{"formula": "AlMoV4", "sg": "P4/mmm", "case": "under 4 GPa pressure", "xc": "DFT-PBEsol", "electronic density of states near the Fermi level (within about 0.2 eV) [states/eV per atom]": 0.782}
{"formula": "KCsTe", "sg": "F-43m", "xc": "mBEEF", "remark": "doubtful", "directional harmonic mean hole mass ⟨1/m_h*⟩⁻¹ [m_e]": 2.557}
{"formula": "Cs2AcLaSe4", "sg": "P2/m", "xc": "SevenNet-l3i5 (machine-learned potential)", "lowest zone-center optical phonon frequency (negative if imaginary) [cm-1]": 31.01}
{"formula": "Sr2SnI6", "sg": "C2/m", "xc": "r2SCAN+rVV10", "remark": "without LO-TO splitting", "highest-frequency Γ mode without LO–TO splitting [cm-1]": 147}